TaNbO5 in Amm2 / r²SCAN (remark: doubtful: the cell and its end members may not have kept one structure) / mixing energy relative to Ta$_{2}$O$_{5}$ and Nb$_{2}$O$_{5}$ in the Cmmm structure -0.913 meV/atom
Ta$_{3}$NbO$_{10}$ in Cm, no. 8 / SevenNet-l3i5 (machine-learned potential) / mixing energy relative to Ta$_{2}$O$_{5}$ and Nb$_{2}$O$_{5}$ in the Cmmm structure -0.620 meV/atom